Calculated properties

r2SCAN+rVV10 run on Hg8Zn3CoSe12 in P1 finished: net spin moment = 0.00 μB per atom
r2SCAN+U run on Ca2TaMoO6 in P2_1/c finished: enthalpy of formation = -3.10 eV per atom
r2SCAN+rVV10 run on PbSn2Ge in I-42d finished: mass density = 6.55 g/cc, E_coh = 3.41 eV per atom, DOS(EF) = 0.078 per eV per atom
derived from HSE06, and from the study of self-trapping (r2SCAN+rVV10, with the carrier's self-interaction removed) run on CaTe3O8 in C2/c finished: computed band gap Eg less the depth of the STH state = 2.41 eV
r2SCAN+rVV10 run on B2 ThTe finished: shear modulus G = 57 GPa, Young's modulus E = 142 GPa
RPBE run on Mn2Fe4Ga2H(001) in P4/mmm (remark: on the Mn2H side of (001), next to Mn) finished: E_ads(dissociated CO2, adjacent fragments, RPBE) = -0.78 eV
r2SCAN+rVV10 run on LaScAl4 in R-3m finished: shear modulus G = 54 GPa, Young's modulus E = 133 GPa
r2SCAN run on HfRuBi(100) in F-43m finished: work function φ = 3.88 eV